Mg3S2Te (space group P3m1) by PBE0 => computed E_g^dir 2.925 eV
CdGePSb (space group R3m) by GGA-PBEsol (remark: without LO-TO splitting) => maximum zone-center phonon frequency (no LO-TO splitting) 287 cm^-1
FePTe₃, sheet, +4% in-plane uniaxial strain perpendicular to the shortest lattice vector, other dimensions fixed by GGA-PBEsol (remark: doubtful: the gap is so narrow that the bands may be crossed or inverted) => computed E_g^dir 0.227 eV
Sc₂InAlN₄ (space group #123), -1.5% uniaxial strain parallel to [001] by HSE => computed E_gap 2.0 eV
BaSb₂ (space group #11), -3% uniaxial strain parallel to [010] by GGA-PBE (remark: doubtful) => near-Fermi-level density of states (DOS, window half-width ≈ 0.2 eV) 0.122 states/eV per atom
Ba2SnMnO6 (space group P4/mmm) by GGA-PBE (remark: not the ground state) => magnetic moment 0.3 μB per atom
Mg₄GaSb (space group #166) by PET-OMAD-S (machine-learned potential) => softest optical mode frequency at q = 0 (negative if unstable) 69.03 cm^-1
Ba₂YCu₃O₈ (space group #123), (001) plane strained biaxially by +2%, remaining dimensions unchanged by PET-OMat-S (machine-learned potential) => strain-induced change in total energy 10.33 meV atom⁻¹, average in-plane normal stress (+ tensile, − compressive) 6.149 GPa